Computed values

r²SCAN predicts that neutral interstitial Zn (Zn_i) in Zn2Pt2La (space group P4/mmm, #123) (supercell of 30 atoms) has a density of states within about 0.4 eV of the Fermi level of 0.455 states/eV per atom.
GGA-PBEsol predicts that neutral Ga on the Ti site (GaTi) (14-fold site) in GaTi4C2 (space group Cmcm, #63) (supercell of 42 atoms) has a density of states within about 0.4 eV of the Fermi level of 0.520 states/eV per atom.
GAM gives CuAgIr4 (space group Amm2, #38) a density of states within about 0.4 eV of the Fermi level of 1.310 states/eV per atom.
r²SCAN+rVV10 gives neutral Ti on the Sn site (TiSn) (site 1 of 2) in PtSn2TiSe8 (space group P1, #1) (supercell of 24 atoms) a density of states within about 0.4 eV of the Fermi level of 0.226 states/eV per atom.
WC gives a neutral Ni vacancy (VNi) in InAuNi2 (space group P4/mmm, #123) (supercell of 32 atoms) (remark: doubtful: the average over energy may be far from the value at the Fermi level itself, and can even change the other way) a density of states within about 0.4 eV of the Fermi level of 0.606 states/eV per atom.
vdW-DF predicts that a neutral Pt vacancy (VPt) in In4Pd3Pt (space group R3, #146) (supercell of 32 atoms) (remark: doubtful) has a density of states within about 0.4 eV of the Fermi level of 0.299 states/eV per atom.
HSE predicts that WAu19Sn4 (space group R3) has a density of states within about 0.4 eV of the Fermi level of 0.291 states/eV per atom.
DFT-LDA predicts that a neutral Ge vacancy in Co3GaGe2 (space group P6/mmm) (36-atom cell) has a density of states within about 0.4 eV of the Fermi level of 0.980 states/eV per atom, a spin polarisation near the Fermi level of -32.44 % and a largest spin moment on one atom of 0.827 μB.